DFT results

ZrNbO$_4$ [P$\bar{4}$m2, No. 115] by WC (remark: doubtful) -> electronic density of states near the Fermi level (within about 0.4 eV) 0.503 states/eV per atom
Zr5Bi3As [P63/mcm], neutral As vacancy, 36-atom cell by r2SCAN -> electronic density of states near the Fermi level (within about 0.4 eV) 0.565 states/eV per atom